Calculated properties

| crystal | symmetry | system | functional | remark | result |
|---|---|---|---|---|---|
| La<sub>2</sub>GaN<sub>3</sub>(010) surface | #15 | against: GaN | band alignment (HSE06, as a correction to r2SCAN+rVV10) | about 1.5 eV more on a face of like energy | HSE06 hole injection barrier from GaN -3.66 eV; minimum band offset relative to GaN (HSE06) -3.66 eV |
| double perovskite Ca<sub>2</sub>GaTaO<sub>6</sub>(001) surface | - | against: GaN | band alignment (HSE06, as a correction to r2SCAN) | from the mean of two faces 2.0 eV apart; about 1.8 eV more on a face of like energy | HSE06 hole injection barrier from GaN 0.28 eV |
| calcium ferrite-type CaAl<sub>2</sub>O<sub>4</sub>(101) surface | #62 | against: GaN | band alignment (HSE06, as a correction to r2SCAN) | about 3.9 eV less on a face of like energy | HSE06 hole injection barrier from GaN 2.16 eV |